DFT results

With HSE06, we obtain for Ca2Pd2CuGe3 in Pm a volume of 19.7 Å³ per atom.